Computed values

LAK with a full core hole on r2SCAN geometries run on InGaZnO4 with an amorphous structure, O atom (neighbours Zn at 1.96 Å (which has 4 O), Zn at 2.03 Å (4 O), In at 2.19 Å (6 O), In at 2.23 Å (6 O); 2.58 Å from the defect) at an O vacancy (charge +2; the missing O was bonded to 1 Ga and 2 Zn; nearest metals Zn at 2.2 Å, Ga at 2.5 Å, Zn at 2.8 Å, Ga at 3.1 Å and Ga at 3.5 Å), broadening width 1 eV, energies corrected to reproduce the experimental peak in ZnO (remark: such values missed their lab check; a learned potential made the glass) finished: rising-edge energy at 0.25 Mb in the O K-edge absorption spectrum = 531.65 eV, O K-edge XAS centroid (528–548 eV) = 538.43 eV, O K-edge XAS peak position (1st of 3 peaks) = 533.5 eV, O K-edge photoabsorption peak location (no. 2 of 3) = 538.3 eV, photon energy at the 3rd of 3 O K-edge absorption maxima = 542.3 eV
LAK with a full core hole on r2SCAN geometries run on amorphous indium-zinc oxide (1:3 In:Zn), O atom (neighbours Zn at 1.84 Å (which has 3 O), Zn at 2.01 Å (4 O), Zn at 2.08 Å (4 O), Zn at 2.35 Å (5 O); 3.54 Å from the defect) at an O vacancy (charge +2; the missing O was bonded to 1 In and 3 Zn; nearest metals In at 2.1 Å, Zn at 2.3 Å, Zn at 2.7 Å, Zn at 3.1 Å and Zn at 3.2 Å), broadening width 1 eV, energies corrected to reproduce the experimental peak in ZnO (remark: such values missed their lab check; a learned potential made the glass) finished: rising-edge energy at 0.25 Mb in the O K-edge absorption spectrum = 531.08 eV, O K-edge XAS centroid (528–548 eV) = 538.37 eV, O K-edge XAS peak position (1st of 4 peaks) = 534.0 eV, O K-edge photoabsorption peak location (no. 2 of 4) = 537.7 eV, photon energy at the 3rd of 4 O K-edge absorption maxima = 541.4 eV, 4th peak energy in O K-XANES (of 4 peaks) = 545.2 eV
r2SCAN with half a core hole run on amorphous indium-zinc oxide (1:1 In:Zn), O atom (of a hydroxyl; neighbours In at 2.09 Å (which has 5 O), Zn at 2.21 Å (5 O), In at 2.24 Å (6 O); H at 1.005 Å; 1.0 Å from the defect) at interstitial H (charge +1; as a hydroxyl; nearest metals In at 2.5 Å, In at 2.7 Å, In at 2.7 Å, Zn at 2.8 Å and Zn at 2.9 Å), broadening width 1 eV, energies corrected to reproduce the experimental peak in ZnO (remark: such values missed their lab check; a learned potential made the glass; includes a lasting rearrangement of the glass) finished: rising-edge energy at 0.25 Mb in the O K-edge absorption spectrum = 533.06 eV, O K-edge XAS centroid (528–548 eV) = 539.92 eV, O K-edge XAS peak position (1st of 2 peaks) = 536.6 eV, O K-edge photoabsorption peak location (no. 2 of 2) = 541.1 eV
LAK with a full core hole on r2SCAN geometries run on amorphous Ga2O3, O atom (neighbours Ga at 1.87 Å (which has 4 O), Ga at 1.90 Å (4 O), Ga at 1.92 Å (4 O); 2.81 Å from the defect) at an O vacancy (charge 0; the missing O was bonded to 3 Ga; nearest metals Ga at 1.5 Å, Ga at 1.6 Å, Ga at 2.2 Å, Ga at 3.4 Å and Ga at 3.5 Å), 1 eV broadening, energy scale calibrated to ZnO's measured peak (remark: such values missed their lab check; a learned potential made the glass) finished: rising-edge energy at 0.25 Mb in the O K-edge absorption spectrum = 533.19 eV, O K-edge XAS centroid (528–548 eV) = 538.75 eV, O K-edge XAS peak position (1st of 2 peaks) = 534.6 eV, O K-edge photoabsorption peak location (no. 2 of 2) = 538.9 eV
r2SCAN with half a core hole run on amorphous In-Ga-Zn oxide (In:Ga:Zn = 3:1:1), O atom (of a hydroxyl; neighbours In at 2.27 Å (which has 6 O), In at 2.28 Å (6 O), In at 2.62 Å (6 O); H at 0.972 Å; 0.97 Å from the defect) at interstitial H (charge +1; as a hydroxyl; nearest metals In at 2.6 Å, In at 2.6 Å, In at 3.0 Å, Ga at 3.2 Å and In at 3.8 Å), 1 eV broadening, energy scale calibrated to ZnO's measured peak (remark: such values missed their lab check; a learned potential made the glass) finished: rising-edge energy at 0.25 Mb in the O K-edge absorption spectrum = 533.35 eV, O K-edge XAS centroid (528–548 eV) = 539.45 eV, O K-edge XAS peak position (1st of 3 peaks) = 535.8 eV, O K-edge photoabsorption peak location (no. 2 of 3) = 538.8 eV, photon energy at the 3rd of 3 O K-edge absorption maxima = 545.5 eV
r2SCAN with half a core hole run on amorphous In-Ga-Zn-O (In:Ga:Zn = 1:3:2), O atom (neighbours Ga at 1.90 Å (which has 3 O), Ga at 1.91 Å (4 O), Zn at 2.17 Å (5 O), In at 2.19 Å (5 O); 2.96 Å from the defect) at an O vacancy (charge 0; the missing O was bonded to 1 In and 2 Ga; nearest metals Ga at 1.5 Å, Ga at 1.6 Å, In at 2.7 Å, Zn at 3.3 Å and In at 3.5 Å), broadening width 1 eV, energies corrected to reproduce the experimental peak in ZnO (remark: such values missed their lab check; a learned potential made the glass) finished: rising-edge energy at 0.25 Mb in the O K-edge absorption spectrum = 532.34 eV, O K-edge XAS centroid (528–548 eV) = 539.11 eV, O K-edge XAS peak position (1st of 3 peaks) = 535.5 eV, O K-edge photoabsorption peak location (no. 2 of 3) = 537.6 eV, photon energy at the 3rd of 3 O K-edge absorption maxima = 545.1 eV
r2SCAN with a full core hole run on amorphous In-Ga-Zn-O (In:Ga:Zn = 5:1:3), O atom (neighbours Ga at 1.90 Å (which has 5 O), Zn at 2.16 Å (4 O), In at 2.16 Å (5 O), Zn at 2.17 Å (5 O); 2.49 Å from the defect) at an O vacancy (charge +2; the missing O was bonded to 3 In and 1 Ga; nearest metals In at 2.3 Å, In at 2.3 Å, Ga at 2.5 Å, In at 2.6 Å and In at 3.4 Å), broadening width 1 eV, energies corrected to reproduce the experimental peak in ZnO (remark: such values missed their lab check; a learned potential made the glass) finished: rising-edge energy at 0.25 Mb in the O K-edge absorption spectrum = 531.62 eV, O K-edge XAS centroid (528–548 eV) = 538.46 eV, O K-edge XAS peak position (1st of 3 peaks) = 534.2 eV, O K-edge photoabsorption peak location (no. 2 of 3) = 537.4 eV, photon energy at the 3rd of 3 O K-edge absorption maxima = 541.5 eV
r2SCAN with half a core hole run on amorphous In-Ga-Zn oxide (In:Ga:Zn = 10:1:1), hydroxyl's O at interstitial H (charge +1) (remark: such values missed their lab check; a learned potential made the glass; some sites aren't minima in HSE06; some sites include a lasting rearrangement of the glass) finished: mean of 15 site-resolved O K-edge NEXAFS onsets (threshold of 0.25 Mb, spectra broadened by 1 eV and calibrated to the experimental peak of ZnO) = 533.32 eV, minimum O K-edge absorption onset over 15 sites (cross-section threshold 0.25 Mb, 1 eV broadening, calibrated to the measured ZnO peak) = 532.76 eV, highest O K-edge XAS onset energy among 15 sites (at a cross section of 0.25 Mb, broadened by 1 eV, aligned to the experimental ZnO peak) = 533.75 eV, site-to-site variation in the oxygen K-edge onset (1σ, 15 sites) = 0.35 eV, average K-edge X-ray absorption threshold of the 4 oxygen sites bound to 2 In, taken where the cross section reaches 0.25 Mb with 1 eV broadening and calibration against the measured peak of ZnO = 533.22 eV, average O K-edge NEXAFS onset energy (4 sites each bonded to 2 In and 1 Zn, 0.25 Mb cross-section criterion, 1 eV broadening, aligned using the experimental ZnO peak) = 533.50 eV
r2SCAN with a full core hole run on amorphous In-Ga-Zn-O (In:Ga:Zn = 2:1:1), O atom (neighbours Ga at 1.97 Å (which has 4 O), In at 2.19 Å (5 O), In at 2.24 Å (6 O), In at 2.34 Å (6 O)), defect-free quenched configuration #2, spectral broadening 1 eV, measured ZnO peak used as the energy calibration standard (remark: such values missed their lab check; a learned potential made the glass) finished: rising-edge energy at 0.25 Mb in the O K-edge absorption spectrum = 531.54 eV, O K-edge XAS centroid (528–548 eV) = 538.20 eV, O K-edge XAS peak position (1st of 3 peaks) = 533.9 eV, O K-edge photoabsorption peak location (no. 2 of 3) = 537.3 eV, photon energy at the 3rd of 3 O K-edge absorption maxima = 544.7 eV
LAK with a full core hole on r2SCAN geometries run on amorphous In-Ga-Zn-O (In:Ga:Zn = 1:1:4), O atom (neighbours Zn at 2.05 Å (which has 4 O), In at 2.06 Å (5 O), In at 2.12 Å (6 O), In at 2.16 Å (6 O)), defect-free quenched configuration #4, spectral broadening 1 eV, measured ZnO peak used as the energy calibration standard (remark: such values missed their lab check; a learned potential made the glass) finished: rising-edge energy at 0.25 Mb in the O K-edge absorption spectrum = 532.09 eV, O K-edge XAS centroid (528–548 eV) = 538.62 eV, O K-edge XAS peak position (1st of 3 peaks) = 533.7 eV, O K-edge photoabsorption peak location (no. 2 of 3) = 537.4 eV, photon energy at the 3rd of 3 O K-edge absorption maxima = 541.9 eV
r2SCAN with half a core hole run on amorphous In-Ga-Zn oxide (In:Ga:Zn = 5:1:6), O atom (of a hydroxyl; neighbours Zn at 2.03 Å (which has 4 O), In at 2.25 Å (6 O), In at 2.33 Å (6 O); H at 0.971 Å; 0.97 Å from the defect) at interstitial H (charge +1; as a hydroxyl; nearest metals Zn at 2.4 Å, Zn at 2.6 Å, In at 2.7 Å, In at 2.9 Å and Zn at 3.0 Å), 1 eV broadening, energy scale calibrated to ZnO's measured peak (remark: such values missed their lab check; a learned potential made the glass) finished: rising-edge energy at 0.25 Mb in the O K-edge absorption spectrum = 533.79 eV, O K-edge XAS centroid (528–548 eV) = 539.77 eV, O K-edge XAS peak position (1st of 2 peaks) = 536.0 eV, O K-edge photoabsorption peak location (no. 2 of 2) = 539.3 eV
r2SCAN with a full core hole run on amorphous In-Ga-Zn oxide (In:Ga:Zn = 1:1:2), O atom (of a hydroxyl; neighbours Ga at 1.91 Å (which has 4 O), Zn at 2.00 Å (4 O); H at 0.968 Å; 0.97 Å from the defect) at interstitial H (charge +1; as a hydroxyl; nearest metals Ga at 2.4 Å, Zn at 2.5 Å, Ga at 3.2 Å, In at 3.3 Å and In at 3.6 Å), 1 eV broadening, energy scale calibrated to ZnO's measured peak (remark: such values missed their lab check; a learned potential made the glass) finished: rising-edge energy at 0.25 Mb in the O K-edge absorption spectrum = 533.81 eV, O K-edge XAS centroid (528–548 eV) = 539.21 eV, oxygen K-shell absorption peak energy E_p (only peak) = 536.4 eV
r2SCAN with a full core hole run on amorphous indium-gallium oxide (1:1 In:Ga), O atom (neighbours Ga at 1.86 Å (which has 4 O), In at 2.23 Å (6 O), In at 2.31 Å (5 O), In at 2.31 Å (6 O)), defect-free quenched configuration #3, spectral broadening 1 eV, measured ZnO peak used as the energy calibration standard (remark: such values missed their lab check; a learned potential made the glass) finished: rising-edge energy at 0.25 Mb in the O K-edge absorption spectrum = 531.87 eV, O K-edge XAS centroid (528–548 eV) = 538.14 eV, O K-edge XAS peak position (1st of 3 peaks) = 533.8 eV, O K-edge photoabsorption peak location (no. 2 of 3) = 536.8 eV, photon energy at the 3rd of 3 O K-edge absorption maxima = 539.5 eV
r2SCAN with a full core hole run on amorphous In-Ga-Zn-O (In:Ga:Zn = 3:1:2), O atom (neighbours In at 2.05 Å (which has 6 O), In at 2.11 Å (5 O), In at 2.20 Å (6 O)), defect-free quenched configuration #3, spectral broadening 1 eV, measured ZnO peak used as the energy calibration standard (remark: such values missed their lab check; a learned potential made the glass) finished: rising-edge energy at 0.25 Mb in the O K-edge absorption spectrum = 531.46 eV, O K-edge XAS centroid (528–548 eV) = 538.28 eV, O K-edge XAS peak position (1st of 3 peaks) = 533.4 eV, O K-edge photoabsorption peak location (no. 2 of 3) = 535.9 eV, photon energy at the 3rd of 3 O K-edge absorption maxima = 537.7 eV
r2SCAN with half a core hole run on amorphous In2O3, O atom (of a hydroxyl; neighbours In at 2.23 Å (which has 6 O), In at 2.28 Å (6 O), In at 2.38 Å (6 O), In at 2.58 Å (6 O); H at 0.970 Å; 0.97 Å from the defect) at interstitial H (charge +1; as a hydroxyl; nearest metals In at 2.5 Å, In at 2.5 Å, In at 2.6 Å, In at 2.7 Å and In at 2.8 Å), 1 eV broadening, energy scale calibrated to ZnO's measured peak (remark: such values missed their lab check; a learned potential made the glass) finished: rising-edge energy at 0.25 Mb in the O K-edge absorption spectrum = 533.42 eV, O K-edge XAS centroid (528–548 eV) = 539.82 eV, O K-edge XAS peak position (1st of 2 peaks) = 535.1 eV, O K-edge photoabsorption peak location (no. 2 of 2) = 540.1 eV
r2SCAN with a full core hole run on amorphous In-Ga-Zn-O (In:Ga:Zn = 1:2:1), mean spectrum of 8 random O atoms, defect-free quenched configuration #2, spectral broadening 1 eV, measured ZnO peak used as the energy calibration standard (remark: such values missed their lab check; a learned potential made the glass) finished: rising-edge energy at 0.25 Mb in the O K-edge absorption spectrum = 531.99 eV, O K-edge XAS centroid (528–548 eV) = 538.70 eV, O K-edge XAS peak position (1st of 2 peaks) = 535.0 eV, O K-edge photoabsorption peak location (no. 2 of 2) = 537.7 eV
LAK with a full core hole on r2SCAN geometries run on amorphous In-Ga-Zn oxide (In:Ga:Zn = 2:2:1), O atom (neighbours In at 2.11 Å (which has 6 O), In at 2.16 Å (6 O), In at 2.27 Å (6 O), In at 2.39 Å (6 O)), defect-free, quenched sample 3, 1 eV broadening, energy scale calibrated to ZnO's measured peak (remark: such values missed their lab check; a learned potential made the glass) finished: rising-edge energy at 0.25 Mb in the O K-edge absorption spectrum = 531.32 eV, O K-edge XAS centroid (528–548 eV) = 538.32 eV, O K-edge XAS peak position (1st of 3 peaks) = 532.7 eV, O K-edge photoabsorption peak location (no. 2 of 3) = 538.3 eV, photon energy at the 3rd of 3 O K-edge absorption maxima = 543.9 eV
LAK with a full core hole on r2SCAN geometries run on amorphous In-Ga-Zn-O (In:Ga:Zn = 1:3:6), O atom (of a hydroxyl; neighbours Zn at 2.03 Å (which has 4 O), Zn at 2.11 Å (5 O), In at 2.28 Å (5 O); H at 1.002 Å; 1.0 Å from the defect) at interstitial H (charge +1; as a hydroxyl; nearest metals Zn at 2.4 Å, Zn at 2.5 Å, Zn at 2.7 Å, Ga at 2.9 Å and In at 2.9 Å), broadening width 1 eV, energies corrected to reproduce the experimental peak in ZnO (remark: such values missed their lab check; a learned potential made the glass) finished: rising-edge energy at 0.25 Mb in the O K-edge absorption spectrum = 533.70 eV, O K-edge XAS centroid (528–548 eV) = 539.14 eV, O K-edge XAS peak position (1st of 3 peaks) = 536.5 eV, O K-edge photoabsorption peak location (no. 2 of 3) = 538.4 eV, photon energy at the 3rd of 3 O K-edge absorption maxima = 543.3 eV